DFT results

HSE06//r2SCAN+rVV10 predicts that the removal of one surface atom as H2O(g) on pristine rutile GeO2(110) after adsorption of 5.6 HF/nm² (surface unit cell of 1.07 nm²) (remark: not checked against measurements; an upper bound; sensitive to the slab's thickness) has a minimum removal energy over the sites sampled, any ligands coming from the surface of 3.24 eV.